DFT results

tetragonal Al₄NP₂Sb (No. 115), +0.8% isotropic strain within the (110) plane by r2SCAN meta-GGA → mean atomic volume 19.3 Å3/atom